First-principles data

When Ga₂PBi in R3m (-2% [0001] uniaxial strain) is calculated with PBE, the a-axis length is 4.230 Å, the cell length c is 20.57 Å, the calculated density is 5.930 g/cm^3, the mean nearest-neighbour distance is 2.481 Å, the shortest Ga–X distance (X in the first shell) is 2.360 Å and the maximum first-shell bond length around gallium is 2.759 Å.
We ran PBE on Li2CuW2O8 in P-1 and found that its CBM effective mass is 1.19 m_e.
We ran r2SCAN on beta-PbO₂ and found that its lowest zone-center optical phonon frequency (negative if imaginary) is 43.70 1/cm.
We ran PBEsol on a 2D form of MgAl₂H₈ (under an in-plane biaxial strain of +1%) and found that its electron affinity is 3.33 eV.
We ran GFN1-xTB (tight binding) on Ga4Al2P3As3 in P3m1 (+1% uniaxial strain along [11-20]) and found that its V/N is 22.8 Å³ per atom.
We ran PBE+U on KMnZr₂F₁₁ in P1̄ and found that its calculated E_CBM − E_VBM over the mesh k-points only (may exceed the true Eg, taken as 0 if below 0.1 eV) is 4.75 eV.
We ran PBE+U on ordered PbHf₀.₅Ti₀.₅O₃ in Fm3̄m (+1.5% (001) biaxial strain) and found that its V/N is 13.9 Å³ per atom.
We ran PBE on ordered In₀.₇₅Ga₀.₂₅P in Pm and found that its a-axis length is 6.776 Å, its b is 4.122 Å, its cell length c is 7.151 Å, its calculated density is 4.473 g/cm^3, its mean nearest-neighbour distance is 2.485 Å and its β (conventional cell) is 90.00 °.